Calculated properties

formula	space group	system	method	remark	result
CsCl-type CsI	-	iodine vacancy hopping, 1+ charge state	RPA+ on r²SCAN's orbitals	not checked against measurements	migration barrier (one hop, over the shortest distance, 4.62 Å) 0.33 eV
AuLaBaSeS2	#63	V_Ba	r²SCAN+rVV10 with HSE06 band edges	-	transition level above valence band (-1/-2) 0.39 eV; transition level below conduction band (-1/-2) 2.04 eV
CaGeO3 wollastonite	-	F_O, 2i site at (0.23, 0.64, 0.54)	r²SCAN with HSE06 band edges	-	transition level above valence band (+1/-1) 3.51 eV; transition level below conduction band (+1/-1) 1.91 eV
Hg2AgBS4	#31	H_i, under the most favorable growth conditions for the defect	r²SCAN with HSE06 band edges	-	formation energy with Fermi level at valence band top (charge +1) -0.07 eV; formation energy with Fermi level at valence band top (charge -1) 2.95 eV
CuLi2O2(101) slab	#71	terminated by Cu over Li, from the bulk band edges	HSE	-	ionization energy 6.04 eV
Ag4BaTe3(001) slab	#123	terminated by half a layer of Ba over Te	r²SCAN+rVV10	-	outer atoms move out from slab middle (Ba) -0.83 Å
α-quartz SiO2	#154	Mg_Si–Cu_i center	PBE0	Mg_Si–Cu_i can rearrange into a lower defect	binding energy (positive if they attract) (Mg_Si(-2) + Cu_i(+1) → Mg_Si–Cu_i(-1)) 2.97 eV
CuBa2O3	#71	barium vacancy hopping, ion charge: 2, path: the easiest that leads in all three directions	r²SCAN on a learned potential's paths	-	migration barrier in all three directions 1.96 eV